HSE06 on r2SCAN geometries run on amorphous InGaZnO4 cooled from the melt at 3 K/ps, O atom (bonded to 2 In, 1 Ga and 1 Zn; 3.47 Å from the defect) at interstitial H (charge +1; as a hydroxyl; nearest metals Zn at 2.5 Å, Zn at 2.6 Å, In at 2.7 Å, Zn at 2.9 Å and Zn at 3.0 Å) (remark: such values missed their lab check; a learned potential made the glass) finished: ¹⁷O QCC (C_Q) = -2.37 MHz